When a RuAl(110)/Pca2_1-Hf₀.₅Zr₀.₅O₂(001)/RuAl(110) heterostructure under short-circuit boundary conditions (8 cation planes thick, ordered alloy, CsCl-type RuAl strained to fit the film, abrupt single-domain model, polarization counted from cubic fluorite, with 1 O added for each outermost cation at its top interface, polarized toward the top interface, at the interface that the polarization points away from) is calculated with r2SCAN+rVV10 (remark: not checked against measurements), the areal density of contacts from the film's Zr to the electrode's Ru is 6.3 per nm², the shortest length of contacts from the film's Zr to the electrode's Ru is 2.70 Å, the mean length of contacts from the film's Zr to the electrode's Ru is 3.25 Å, the areal density of contacts from the film's Hf to the electrode's Ru is 6.3 per nm², the shortest length of contacts from the film's Hf to the electrode's Ru is 2.75 Å and the mean length of contacts from the film's Hf to the electrode's Ru is 3.31 Å.
We ran HSE06-D3(BJ) on r2SCAN+rVV10 geometries on a two-layer WSSe stack with atomic planes S, W, Se, Se, W, S from bottom to top, under interlayer sliding from AbA BcB into AbA CaC stacking (at -4% biaxial strain, sites lettered from the bottom, anions in capitals) (remark: not checked against measurements) and found that its change in the electrostatic potential step (vacuum above minus below) is 40.6 mV and its switchable 2D polarization (half the magnitude of the change in the vertical dipole per area) is 0.180 pC/m.